Simulation summary

* Ag2TeI6 (No. 162), 2D slab, 1 ML: rVV10 ionization energy 5.91 eV
* Ba4N2HBr (R-3m): PET-OMAD-S (machine-learned potential) shear modulus (Hill average) 18.31 GPa, Young's modulus (Hill average) 46.55 GPa, elastic constant C11 62.60 GPa, elastic constant C12 22.16 GPa, elastic constant C13 20.94 GPa, elastic constant C33 52.76 GPa
* W5MoNi2 (No. 115): PET-OMat-S (machine-learned potential) volume 14.9 Å³/atom
* D019 Ti3Sn(10-10) (No. 194), 10.1 Å thick film: PBEsol density of states within about 0.2 eV of the Fermi level 1.439 states/eV per atom
* Rh2NiGe(110) (No. 225), 6.2 Å thick film: vdW-DF-C09 work function 4.86 eV
* Sr3Mg2Au4Ga2 (No. 164), neutral vacancy on the Au sublattice (4-fold site), simulation box of 33 atoms: WC density of states within about 0.4 eV of the Fermi level 0.532 states/eV per atom
* Ag3SbF12 (No. 2), neutral interstitial F, simulation box of 32 atoms: r2SCAN (remark: doubtful: a missing or small moment may come from starting with too little spin, or none) calculated widest gap near the Fermi level 0.260 eV
* TiWMoCo5 (No. 38): TM net moment 0.15 μB/atom
* V3C (Pnma), (010) surface, 9.8 Å film: HISS calculated band gap 0.00 eV
* Cd5Zn2S6Se (R3m), neutral Se interstitial, 42-atom cell: HISS calculated widest gap near the Fermi level 1.611 eV, calculated gap between filled and empty levels 1.611 eV
* CsRb2Ag3P2 (No. 166): PET-OMat-S (machine-learned potential) volume 31.1 Å³/atom
* ScZr2Co (Pnma): PBEsol (remark: without LO-TO splitting) top optical phonon 232 cm-1
* PdAu3In (No. 63): PBEsol lowest optical phonon at the zone centre (negative if imaginary) 39.79 cm⁻¹
* Pb4CdSTe4 (No. 12), neutral Te on the Pb site (next to 3 S and 3 Te), simulation box of 30 atoms: r2SCAN mean outward shift of the defect site's first shell of neighbours 0.089 Å, largest shift of a host atom 0.499 Å
* NbSi3C4 (No. 6), neutral vacancy on the Si sublattice (site 4 of 6), 32-atom supercell, elemental reference states: PBEsol defect formation energy 4.46 eV
* Li2O, (311) film, about 14 Å thick, with Cu for the outermost Li: HSEsol calculated smallest direct gap 3.493 eV